Computed values

Within scalar-relativistic PBE0, the Pd + Os system (two neutral atoms in free space) (lowest electronic state found, classical scattering by the repulsive part of the potential, by centre-of-mass energy) (remark: not checked against measurements) is found to have a diffusion cross section at 100 eV of 4.97 Å², a diffusion cross section at 300 eV of 3.35 Å², a diffusion cross section at 1000 eV of 2.01 Å² and a diffusion cross section at 3000 eV of 1.14 Å². the He + Sb system (two neutral atoms in free space) (lowest electronic state found, classical scattering by the repulsive part of the potential, by centre-of-mass energy) was studied in scalar-relativistic CCSD(T) (remark: not checked against measurements), where its diffusion cross section at 100 eV equals 1.82 Å², its diffusion cross section at 300 eV equals 0.900 Å², its diffusion cross section at 1000 eV equals 0.363 Å² and its diffusion cross section at 3000 eV equals 0.135 Å². the Br + Os system (two neutral atoms in free space) (lowest electronic state found, classical scattering by the repulsive part of the potential, by centre-of-mass energy) was studied in scalar-relativistic Hartree-Fock (remark: not checked against measurements), where its diffusion cross section at 100 eV equals 4.96 Å², its diffusion cross section at 300 eV equals 3.21 Å², its diffusion cross section at 1000 eV equals 1.80 Å² and its diffusion cross section at 3000 eV equals 0.998 Å². Within scalar-relativistic r2SCAN, the Si + K system (two neutral atoms in free space) (lowest electronic state found, classical scattering by the repulsive part of the potential, by centre-of-mass energy) (remark: not checked against measurements) is found to have a diffusion cross section at 100 eV of 3.40 Å², a diffusion cross section at 300 eV of 1.82 Å², a diffusion cross section at 1000 eV of 0.781 Å² and a diffusion cross section at 3000 eV of 0.334 Å². Within scalar-relativistic PBE0, an isolated pair of neutral Hg atoms (lowest electronic state found, classical scattering by the repulsive part of the potential, by centre-of-mass energy) (remark: not checked against measurements) is found to have a diffusion cross section at 100 eV of 6.29 Å², a diffusion cross section at 300 eV of 4.14 Å², a diffusion cross section at 1000 eV of 2.42 Å² and a diffusion cross section at 3000 eV of 1.40 Å². Within scalar-relativistic PBE0, the F + Mn system (two neutral atoms in free space) (lowest electronic state found, classical scattering by the repulsive part of the potential, by centre-of-mass energy) (remark: not checked against measurements) is found to have a diffusion cross section at 100 eV of 2.19 Å², a diffusion cross section at 300 eV of 1.23 Å², a diffusion cross section at 1000 eV of 0.618 Å² and a diffusion cross section at 3000 eV of 0.271 Å². the S + Pb system (two neutral atoms in free space) (lowest electronic state found, classical scattering by the repulsive part of the potential, by centre-of-mass energy) was studied in scalar-relativistic LDA (remark: not checked against measurements), where its diffusion cross section at 100 eV equals 4.41 Å², its diffusion cross section at 300 eV equals 2.73 Å², its diffusion cross section at 1000 eV equals 1.48 Å² and its diffusion cross section at 3000 eV equals 0.750 Å². the Mg + Te system (two neutral atoms in free space) (lowest electronic state found, classical scattering by the repulsive part of the potential, by centre-of-mass energy) was studied in scalar-relativistic MP2 (remark: not checked against measurements; the basis may hold a barely bound electron too tightly), where its diffusion cross section at 3000 eV equals 0.545 Å². the Mn + Co system (two neutral atoms in free space) (lowest electronic state found, classical scattering by the repulsive part of the potential, by centre-of-mass energy) was studied in scalar-relativistic r2SCAN (remark: not checked against measurements), where its diffusion cross section at 100 eV equals 2.94 Å², its diffusion cross section at 300 eV equals 1.85 Å², its diffusion cross section at 1000 eV equals 1.02 Å² and its diffusion cross section at 3000 eV equals 0.541 Å². Within scalar-relativistic MP2, an isolated pair of neutral V and Pd atoms (lowest electronic state found, classical scattering by the repulsive part of the potential, by centre-of-mass energy) (remark: not checked against measurements; less sure, as one determinant describes the pair poorly; far from CCSD(T), as second order isn't enough) is found to have a diffusion cross section at 100 eV of 3.77 Å², a diffusion cross section at 300 eV of 2.42 Å², a diffusion cross section at 1000 eV of 1.37 Å² and a diffusion cross section at 3000 eV of 0.714 Å². the P + Nb system (two neutral atoms in free space) (lowest electronic state found, classical scattering by the repulsive part of the potential, by centre-of-mass energy) was studied in scalar-relativistic MP2 (remark: not checked against measurements; less sure, as one determinant describes the pair poorly), where its diffusion cross section at 100 eV equals 3.83 Å², its diffusion cross section at 300 eV equals 2.32 Å², its diffusion cross section at 1000 eV equals 1.13 Å² and its diffusion cross section at 3000 eV equals 0.541 Å². Within scalar-relativistic MP2, the Ni + Rb system (two neutral atoms in free space) (lowest electronic state found, classical scattering by the repulsive part of the potential, by centre-of-mass energy) (remark: not checked against measurements; less sure, as one determinant describes the pair poorly; far from CCSD(T), as second order isn't enough) is found to have a diffusion cross section at 100 eV of 3.66 Å², a diffusion cross section at 300 eV of 2.35 Å², a diffusion cross section at 1000 eV of 1.34 Å² and a diffusion cross section at 3000 eV of 0.692 Å². Within scalar-relativistic ωB97M-V, an isolated pair of neutral Sc and Fe atoms (lowest electronic state found, classical scattering by the repulsive part of the potential, by centre-of-mass energy) (remark: not checked against measurements) is found to have a diffusion cross section at 100 eV of 2.84 Å², a diffusion cross section at 300 eV of 1.78 Å², a diffusion cross section at 1000 eV of 0.985 Å² and a diffusion cross section at 3000 eV of 0.486 Å². the Al + Rb system (two neutral atoms in free space) (lowest electronic state found, classical scattering by the repulsive part of the potential, by centre-of-mass energy) was studied in scalar-relativistic MP2 (remark: not checked against measurements), where its diffusion cross section at 100 eV equals 3.92 Å², its diffusion cross section at 300 eV equals 2.12 Å², its diffusion cross section at 1000 eV equals 1.02 Å² and its diffusion cross section at 3000 eV equals 0.466 Å². the Ca + As system (two neutral atoms in free space) (lowest electronic state found, classical scattering by the repulsive part of the potential, by centre-of-mass energy) was studied in scalar-relativistic PBE0 (remark: not checked against measurements), where its diffusion cross section at 100 eV equals 3.92 Å², its diffusion cross section at 300 eV equals 2.30 Å², its diffusion cross section at 1000 eV equals 1.12 Å² and its diffusion cross section at 3000 eV equals 0.556 Å². Within scalar-relativistic LDA, the H + La system (two neutral atoms in free space) (lowest electronic state found, classical scattering by the repulsive part of the potential, by centre-of-mass energy) (remark: not checked against measurements) is found to have a diffusion cross section at 100 eV of 1.34 Å², a diffusion cross section at 300 eV of 0.613 Å², a diffusion cross section at 1000 eV of 0.223 Å² and a diffusion cross section at 3000 eV of 0.0737 Å².